Within r²SCAN with HSE06 band edges, the Sm/CdTe(001) metal-semiconductor junction (remark: this method failed a lab check: a barrier's change between two contacts on one III–V crystal; this method failed a lab check: a barrier's change between two nitrides or other such compounds on Si or Ge; 4f levels left out) is found to have an n-SBH of -0.20 eV and a p-SBH of 1.44 eV.

In the lab, Al on InP shows a Schottky barrier for electrons of 0.5 eV (300 K, n-type, highest reported value) and a Schottky barrier for holes of 0.89 eV ((100) face, 300 K, p-type, chemically etched surface, ideality factor 1.30, I-V). the Al/InP(001) metal-semiconductor junction was studied in r²SCAN with HSE06 band edges (remark: this method failed a lab check: a barrier's change between two contacts on one III–V crystal; this method failed a lab check: a barrier's change between two nitrides or other such compounds on Si or Ge), where its n-SBH equals 0.24 eV and its p-SBH equals 1.09 eV.

Within HSE06+SOC, the interface of GaSb with In0.8125Ga0.1875As0.875Sb0.125 (substrate: GaSb(001)) is found to have a CBM of In0.8125Ga0.1875As0.875Sb0.125 relative to GaSb of -0.875 eV, a VBM of GaSb relative to In0.8125Ga0.1875As0.875Sb0.125 of 0.427 eV, a calculated bandgap of GaSb of 0.589 eV and a calculated bandgap of In0.8125Ga0.1875As0.875Sb0.125 of 0.141 eV.

BaS(100)/NaTmS2(10-14) was studied in r²SCAN+rVV10, where its separation work equals 0.42 J/m^2, its shortest interfacial contact distance equals 2.95 Å and its interface dipole barrier equals -0.71 eV.

a crystalline WAlC2 gate on a-HfO2 was studied in r2SCAN (remark: a learned potential made the glass), where its electrode work function (WF) after interface cleavage equals 3.987 eV and its work of separation W_sep without relaxation equals 1.925 J/m^2.

Within r²SCAN+rVV10, Ru2Si(100)/MgTi2O5(001) (remark: this method failed a lab check: work of separation) is found to have a separation work of 1.81 J/m^2.

Within r²SCAN+rVV10, Nb5N6(0001)/BaAgP(0001) is found to have a shortest interfacial contact distance of 2.51 Å and an interface dipole barrier of 2.22 eV.

Within r²SCAN+rVV10, Cr2AlC(10-10)/BaMgF4(010) (remark: this method failed a lab check: work of separation) is found to have a separation work of 0.59 J/m^2.

Within r2SCAN, a film of a-Pr0.8Hf0.2O1.6 on 4H-SiC (remark: a learned potential made the glass) is found to have a density of the insulating layer of 7.003 g cm⁻³ and an ε_∞ of the gate dielectric of 4.206.

Within r²SCAN with hybrid band edges, amorphous Hf0.5In0.5O1.5N0.17 on GaN (remark: a learned potential made the glass) is found to have a valence band offset (hole barrier) of 0.788 eV.

Within r2SCAN, an IrTc gate on a-HfO2 (remark: a learned potential made the glass) is found to have an electrode work function (WF) after interface cleavage of 4.517 eV and a work of separation W_sep without relaxation of 2.398 J/m^2.

an Ir3Si gate on a-ZrO2 was studied in r²SCAN with HSE06 band edges (remark: a learned potential made the glass; doubtful), where its p-SBH equals 3.274 eV.